Calculated properties

- Si0.5Ge0.5(100)-(2×1), with one H on each dimer atom, etch step H2O2(g) → H2O (near the surface, with no covalent bond to it) + O (on a further Si and a further Si), with the surface's Si-Si parted (the first reaction of H2O2 near the Si-Ge back bond of (*Ge)2(*GeH)SiH), near the site: one Ge that starts bonded to Si at 2.39, Si at 2.40, Si at 2.44 and Ge at 2.45 Å, 1.22 nm² cell: r2SCAN+rVV10 (remark: one random arrangement of the alloy) O-O distance at the transition state (a bond that the reaction breaks) 1.74 Å, lower bound on the transition state's imaginary frequency 409 cm-1